Calculated properties

Calculations on Ba2Mg5Zn5 [Pmmm] with DFT-r2SCAN (remark: metallic, and in good metals electrons carry most of the heat) yield an electronic thermal conductivity κe at room temperature estimated using the Wiedemann-Franz law of 27 W/mK, a K/G of 1.75, a longitudinal sound velocity of 4.01 km s⁻¹, a transverse sound velocity of 2.28 km s⁻¹, a mean acoustic wave velocity of 2.54 km s⁻¹, a Debye temperature TD of 262 K and a κL,min of 0.57 W/mK.
With r2SCAN shifted to the HSE06 gap, we obtain for Al4CO4 [Cmc21] a refractive index na at 589 nm of 1.78, a refractive index n along [010] at λ = 589 nm of 1.76 and a c-axis refractive index at 589 nm of 1.78. When Al4CO4 (orthorhombic) is measured, the refractive index is 2.01 (at 589 nm, greatest principal value) and the refractive index is 1.985 (at 589 nm, least principal value).
With DFT-r2SCAN, we obtain for monoclinic Ag₃In [#12] a mean atoms-in-molecules (AIM) basin volume for Ag of 18.3 Å^3 and a mean atoms-in-molecules (AIM) basin volume for In of 18.7 Å^3.
Calculations on Hägg carbide (Fe₅C₂) with DFT-r2SCAN (remark: elastically unstable) yield a volumetric mass density of 7.66 g/cc.
With DFT-r2SCAN, we obtain for orthorhombic Ba₂VS₃F₂ [#62] a shear modulus of 21.6 GPa, a modulus of elasticity of 55.9 GPa, a Poisson ratio of 0.29, a volumetric mass density of 4.14 g/cc, a hydrostatic bulk modulus of 43.4 GPa and a universal anisotropy factor AU of 0.42.
With DFT-r2SCAN, we obtain for monoclinic CrNi₃Ir [#11] a magnetic moment of 0.00 μB per atom.
Calculations on triclinic K₂Np₃O₈(SeO₃)₂ [#2] with r2SCAN+U yield a principal EFG component Vzz at the K site of 0.55 ×10²¹ V/m², a quadrupole asymmetry parameter for potassium of 0.73, a K NQCC (absolute value) of 0.795 MHz, a maximum potassium nuclear quadrupole resonance (NQR) frequency of 0.431 MHz, a principal EFG component Vzz at the Se site of -35.3 ×10²¹ V/m² and a quadrupole asymmetry parameter for selenium of 0.11.
Calculations on monoclinic C₆H₆CuIN₂O [#14] with r2SCAN+rVV10 yield a N–H nearest-neighbor distance of 1.01 Å, a C–H nearest-neighbor distance of 1.08 Å, a C–O nearest-neighbor distance of 1.24 Å, a C–N nearest-neighbor distance of 1.34 Å, a first-neighbor distance r(C–C) of 1.38 Å and a Cu–N nearest-neighbor distance of 2.01 Å.
With r2SCAN+rVV10 shifted to the HSE06 gap, we obtain for triclinic C₂₀H₈CoN₆S₈ [#2] a refractive index extrapolated to infinite wavelength of 2.33, a high-frequency dielectric constant ε∞ of 5.43, an optical constant n at 589 nm of 2.44, a Δn (long-wavelength limit) of 0.376, a birefringence at 589 nm of 1.283 and a direct absorption onset at α = 1 μm⁻¹ of 1.24 eV.
Calculations on orthorhombic Y₆AlSe₄ [#63] with r2SCAN+rVV10 yield a g(EF) of 0.55 per eV per atom.
With r2SCAN shifted to the HSE06 gap, we obtain for rhombohedral Li₄TmY₃Se₈ [#166] a refractive index perpendicular to the c axis at 589 nm of 2.67 and a c-axis refractive index at 589 nm of 2.53.
Calculations on trigonal K₂OsF₆ [#164] with DFT-r2SCAN yield a volumetric mass density of 4.79 g/cc.